Formula & Space group & Case & Theory & Remark & Result \\
\hline
N_O near the SiO$_{2}$/GaN polar-face interfaces & - & amorphous SiO$_{2}$ on GaN(000$\bar{1}$) (N face), interface no. 2, 6.0 Å from the interface into the SiO$_{2}$, site with 2 Si nearest neighbours & TASK & one site in one model; the same calculation in HSE06 missed its lab check & transition level above valence band of GaN (0/-1) 2.39 eV \\
bare (111)-oriented copper surface & - & Al atom (bonded to C and 2 Cl, and to 3 Cu of the surface) of intact adsorbed AlMeCl2, adsorption density 1.14 nm⁻² & PBEsol ΔSCF on r2SCAN+rVV10 geometries & its lab check passed, but had no case like this; its calibration, in a metal, may not carry over & core-level Al 2p3/2 binding energy (from the Fermi level, calibrated to one measured line) 73.25 eV \\
Nb-doped ferromagnetic Co(0001) (one Co site substituted, 4.0 Å below the surface) & - & - & rev-vdW-DF2 & this method missed its lab check on pure metals & substitution energy (Nb taken from solid Nb, Co returned to ferromagnetic solid Co) 0.19 eV \\
Si$_{4}$O$_{5}$N$_{2}$/Si(001) interface & - & Si dangling bond (backed by three Si, a centre of the Pb family) near the interface, 0.9 Å into the Si from interface 1, total charge 0, reaction: Si• + H2 → Si-H + H & HSE06 hybrid DFT & one path at one site in one model; this method missed its lab check & reaction energy from separated reactants to separated products 1.34 eV \\
GaN(0001) surface precovered with 3/4 ML OH and 1/4 ML H$_{2}$O atop Ga, with 1.9 HF per nm² then adsorbed & - & 1.05 nm^2 surface supercell & r2SCAN+rVV10 & a rebuilt layer, which a real surface needn't reach; the polar slab has an unscreened field; the starting surface has a lower form & mean Bader charge (added H bonded to 1 N) 0.38 e; mean H-N bond length (added H bonded to 1 N) 1.021 Å \\
amorphous In-Zn oxide (In:Zn = 1:1) & - & 36 In atoms, defect-free, quenched sample 7 & HSE06 on r2SCAN geometries & such values missed their lab check, which had only other elements; a learned potential made the glass & mean size of the quadrupole coupling C_Q of ¹¹⁵In (over all) 212 MHz; mean size of the quadrupole coupling C_Q of ¹¹⁵In (over the 21 bonded to 5 O) 215 MHz; mean size of the quadrupole coupling C_Q of ¹¹⁵In (over the 13 bonded to 6 O) 207 MHz \\
reaction Al(iPr-amd)(C2H5)* → Al(iPr-amd)* + C2H5* on Al/Cu-terminated θ-CuAl2(101) & - & iPr-amd: N,N'-diisopropylacetamidinate & harmonic transition-state theory on r2SCAN+rVV10//rev-vdW-DF2 & the same calculation in rev-vdW-DF2 missed its lab check on barriers & log10 of the forward rate constant in s⁻¹ (200 °C) 3.4; log10 of the forward rate constant in s⁻¹ (300 °C) 5.2; log10 of the forward rate constant in s⁻¹ (400 °C) 6.4; log10 of the backward rate constant in s⁻¹ (300 °C, per site at unit coverages) 7.3 \\
(100) silicon with a 2×1 dimer reconstruction and every dimer atom singly F-terminated & - & etch step F2(g) → F (on a further Si) + F (on the site's neighbour Ge and the site's own Si), with the surface's Ge-Si (the named bond) parted (the first reaction of F2 near the Si-Ge back bond of (*Ge)(*Si)(*SiF)SiF; Ge in place of one of the site's Si neighbours), supercell cross-section 1.18 nm² & r2SCAN+rVV10 & its k-points omit Γ, so the gap may be too wide & highest occupied level of the slab (before the step, relative to vacuum) -6.74 eV; lowest unoccupied level of the slab (before the step, relative to vacuum) -5.31 eV \\
the gas-phase abstraction Si(CH3)3(N(CH3)2) + O → Si(CH2)(CH3)2(N(CH3)2) + OH & - & - & r2SCAN-D4//ωB97X-D3(BJ) & the same calculation in ωB97M-V missed its lab check on activation energies; the saddle lies below the separated products & activation enthalpy at 298 K (from separated reactants, triplet path) -33.3 kJ/mol \\
6-atom Al cluster on β-Si$_{3}$N$_{4}$(10$\bar{1}$0) with 4.5 NH$_{2}$ and 4.5 NH per nm² & - & most stable structure located, not reacted with the substrate & rev-vdW-DF2 & the same calculation in r2SCAN+rVV10 missed its lab check; a cluster changed between flat and heaped in this method; the flat form isn't level & energy per atom relative to the bulk metal 1.04 eV; binding energy per atom against free atoms (positive if bound) 2.31 eV; energy to split into adsorbed clusters of 4 and 2 atoms 1.66 eV; energy to split into adsorbed clusters of 3 and 3 atoms 1.55 eV \\
Al$_{3}$Nb intermetallic & I4/mmm & complex formed by a vacancy on the Al sublattice and an interstitial O atom, Al vacancy at Wyckoff 2b, D0_22 structure & LAK + defect scattering theory & not checked against measurements; only the initial slope, as a whole at.% may add far less & residual resistivity in the dilute limit (averaged over directions) 592 μΩ cm per at.% \\
AlSb (F-43m) with Te on 6.25% of the Sb sites (1.1×10²¹ cm⁻³) & - & periodic array of neutral dopants, at the undoped r2SCAN+rVV10 lattice, no spin-orbit coupling & HSE06 on r2SCAN geometries & not checked against measurements; the sampled k-points may miss some valleys & Fermi level above the conduction band edge (undoped host with as many electrons in jellium) 0.287 eV \\
the reaction SiFN(CH3)2* → SiN(CH3)2* + F* on Ni/Si-terminated NiSi(010) (axes b < a < c) & - & - & RPBE//rev-vdW-DF2 & - & activation barrier from the adsorbed reactant 0.66 eV \\
hydrogen interstitial (H_i) in the vicinity of the monolayer MoS$_{2}$/a-SiO$_{2}$ interface & - & 0.4 Å into the monolayer MoS2 from interface 2, bonded to 1 O at charge +1, bonded to 1 S at charge -1, Fermi level at the VBM of monolayer MoS2, against H2 molecules & HSE06+D3(BJ) & one site in one model; includes a wider rearrangement of the stack; not checked against measurements & formation energy (charge +1) -0.53 eV \\
tantalum carbide (TaC) & Fm$\bar{3}$m & Ir dopant on a C site, rich limits from the elemental reference phases or the onset of spontaneous vacancy formation, neglecting secondary compound phases & PBEsol on r2SCAN geometries & not checked against measurements & solution energy (Ta-rich, Ir from bulk Ir) 4.61 eV; solution energy (C-rich, Ir from bulk Ir) 5.04 eV \\
HfO2 & Pca21 & Al on Hf's site next to Y on Hf's site, in its lowest form at each charge & HSE06 hybrid DFT & its two charges lie on unlike sites or axes; not checked against measurements & transition level above valence band (0/-2) 1.48 eV; pressure coefficient of the transition level's height above the valence band (0/-2) -6 meV/GPa; pressure coefficient of the transition level's depth below the conduction band (0/-2) 15 meV/GPa \\